Calculated properties

compound & system & functional & remark & result \\
\hline
amorphous InGaZnO4 of low density (5.24 g/cm³) & In atom (bonded to 4 O; to 5 O without the defect; 3.76 Å from the defect) at an O vacancy (charge +2; the missing O was bonded to 1 In, 1 Ga and 1 Zn; nearest metals In at 2.2 Å, Zn at 2.2 Å, Ga at 2.8 Å, Zn at 3.1 Å and In at 3.5 Å) & LAK on r2SCAN geometries & such values missed their lab check, which had only other elements; a learned potential made the glass; includes a lasting rearrangement of the glass; the sign means little, as η is near 1 & ¹¹⁵In C_Q 153 MHz \\
a-Al$_2$O$_3$ slab with 7.2 surface OH per nm² & bis(tert-butylimido)bis(dimethylamido)molybdenum adsorbed on a full inhibitor layer of (dimethylamino)trimethylsilane (bound by SiMe3(NMe2) + H* → SiC3H9* + C2H7N; 2.7 per nm²), 1.11 nm² of surface per supercell & transition-state theory on rev-vdW-DF2//r2SCAN+rVV10 & not checked against measurements; crowded by its periodic images; one patch of a glass that a learned potential made; the slab has a lower form; with estimated vibrations & Arrhenius parameter E$_a$ of molecular desorption at 250 °C 0.69 eV; log10 of the rate constant for non-dissociative desorption in s⁻¹ at 150 °C 11.4; log10 of the rate constant for non-dissociative desorption in s⁻¹ at 250 °C 13.0 \\
otherwise H-covered Si(110) & band of the antisymmetric Si-H stretch of SiH3 bonded to Si (one mode per cell) at the reacting site before the step SiH3* → SiH* + H2(g) (at two bonded surface atoms (Si-SiH3 and Si-H)), 1.3 nm² cell & PBEsol & not checked against measurements; rough, from few k-points & in-plane IR intensity per cell (x + y) 120 km/mol \\
amorphous SiO2 with 4.1 OH per nm² & etch step (*O)3Si(OH) + H3PO4(g) → (*O)2Si(OH)(OPO(OH)2) + *OH (H3PO4 breaking the Si-O back bond), at the Si that starts bonded to O at 1.59, O at 1.62, O at 1.64 and O at 1.65 Å, whose 1.65 Å bond breaks, 1.45 nm² cell & transition-state theory on HSE06-D3(BJ)//r2SCAN+rVV10 with a ωB97M-V cluster correction & r2SCAN+rVV10 missed its lab check on barriers; a higher saddle may lie on the way; one patch of a glass that a learned potential made; one site of one small amorphous model; the surface is metastable, as it has a lower form & log₁₀ of the barrier-crossing rate (s⁻¹ per free site) from the gas phase at 600 °C and 1 Torr 1.2; log₁₀ of the surface reaction rate constant k (s⁻¹) from the adsorbed state at 25 °C -6.3; log₁₀ of the surface reaction rate constant k (s⁻¹) from the adsorbed state at 250 °C 1.8; log₁₀ of the surface reaction rate constant k (s⁻¹) from the adsorbed state at 600 °C 6.1 \\
Al(C$_2$H$_5$)F$_2$* → AlF$_2$* + C$_2$H$_5$* step on the Al-terminated (110) facet of γ-TiAl & - & harmonic transition-state theory on RPBE//rev-vdW-DF2 & no saddle was found on the path & log10(k$_f$/s⁻¹) at 200 °C 7.4; log10(k$_f$/s⁻¹) at 300 °C 8.5; log10(k$_f$/s⁻¹) at 400 °C 9.3; log10 of the reverse rate constant in s⁻¹ at 300 °C, per site at unit coverages 11.6; reactive sticking coefficient at 300 °C (log10) 0.0 \\
amorphous In-Ga-Zn oxide (In:Ga:Zn = 1:3:2) & Zn atom (neighbours O at 1.94, 2.04 and 2.07 Å; H at 1.66 Å; nearest metal Ga at 2.83 Å; 1.66 Å from the defect) at an O vacancy holding one H (charge +1; as H on metal; the missing O was bonded to 1 In, 1 Ga and 1 Zn; nearest metals Zn at 1.8 Å, In at 2.2 Å, Ga at 2.7 Å, Zn at 3.3 Å and Zn at 3.7 Å) & HSE06 ΔSCF on r2SCAN geometries & not checked against measurements; a learned potential made the glass; without the cell's charged background, about 0.2 eV higher per unit of positive charge & zinc 2p core-level binding energy minus its mean value in the film without defects 0.22 eV \\
regular Al-O bond near the interface of Al2O3 on Al0.25Ga0.75N(0001) & 1.6 Å into the amorphous Al2O3 from interface 1, the Ga face, (0001), of Al0.25Ga0.75N against Al2O3, total charge 0, reaction: among the atoms of Al-O + HF, a step that breaks O-Al, Al-F, O-H and Al-F and forms O-H, O-Al, Al-F and Al-F & r2SCAN + transition-state theory with a kT/h prefactor & one path at one site in one model; a more direct path may be much lower; not checked against measurements & decadic logarithm of the forward rate constant in 1/s, corrected for zero-point energy, at 125 °C -17.8; decadic logarithm of the forward rate constant in 1/s, corrected for zero-point energy, at 400 °C -5.0; zero-point-corrected log10 of the reverse reaction rate in s⁻¹ at 125 °C 9.5; zero-point-corrected log10 of the reverse reaction rate in s⁻¹ at 400 °C 11.1 \\
one Nb atom on a perfect, vacancy-free 1T-SnS$_2$ ML sheet (freestanding) & - & rev-vdW-DF2 on r2SCAN+rVV10 geometries & the same calculation in r2SCAN+rVV10 missed its lab check; may not be converged & binding strength at the deepest site, measured from the isolated atom (positive if bound) 8.59 eV; energy at the penetration transition state, referenced to the free atom -4.98 eV \\
NH$_2$/NH-terminated amorphous Si$_3$N$_4$ (4.3 NH$_2$/nm², 4.3 NH/nm²) & tricarbonyl(trimethylenemethane)ruthenium adsorbed, 1.16 nm² of surface per supercell & transition-state theory on ωB97M-V//r2SCAN+rVV10 & not checked against measurements; one patch of a glass that a learned potential made; the slab has a lower form & Arrhenius parameter E$_a$ of molecular desorption at 250 °C 0.61 eV; log10 of the rate constant for non-dissociative desorption in s⁻¹ at 150 °C 9.8; log10 of the rate constant for non-dissociative desorption in s⁻¹ at 250 °C 11.2; log10 of the rate constant for non-dissociative desorption in s⁻¹ at 350 °C 12.1; log10 of the rate constant for non-dissociative desorption in s⁻¹ at 450 °C 12.8 \\
B2 ruthenium monoaluminide & point defect Rh$_\text{Al}$ & PBEsol & not checked against measurements & formation energy change ΔE$_{form}$ for a -1.5% hydrostatic change in cell volume 37 meV; formation energy change ΔE$_{form}$ for a +1.5% hydrostatic change in cell volume -32 meV; change in defect formation energy at -2% biaxial strain in the (001) plane 32 meV; change in defect formation energy at +2% biaxial strain in the (001) plane -61 meV; formation energy relative to the unstrained crystal at -1% strain under [100] uniaxial stress 6 meV; formation energy relative to the unstrained crystal at +1% strain under [100] uniaxial stress -10 meV \\
an adlayer of N(CH3)2 on Si-terminated Mo5Si3(110) & 1.01 nm² cell & rev-vdW-DF2 & - & work function of the adsorbate-covered surface at 1.0 per nm² 4.40 eV; adsorbate Bader charge, averaged over the adlayer, at 1.0 adsorbates/nm² -0.43 e; work function of the adsorbate-covered surface at 2.0 per nm² 4.01 eV; adsorbate Bader charge, averaged over the adlayer, at 2.0 adsorbates/nm² -0.45 e; work function of the adsorbate-covered surface at 3.0 per nm² 3.73 eV; adsorbate Bader charge, averaged over the adlayer, at 3.0 adsorbates/nm² -0.64 e \\
bare Cu(111) & surface Cu atom (bonded to 9 Cu, and to Cl of the adsorbate; level with the adsorbate-free surface's top heavy atom; one of 6 alike) beside intact adsorbed MoOCl4, coverage 1.14 per nm² & r2SCAN ΔSCF on r2SCAN+rVV10 geometries & its lab check passed, but had no case like this; at best metastable, as a reacted form is lower & binding energy of the Cu 2p3/2 photoemission line (zero at the Fermi level, calibrated using one measured line) 932.64 eV; Cu 2p3/2 CLS relative to the substrate component -0.16 eV; Cu 2p3/2 core-level shift excluding final-state screening, relative to the same line of the substrate -0.30 eV; final-state term of ΔE$_B$(Cu 2p3/2) relative to the substrate peak 0.14 eV \\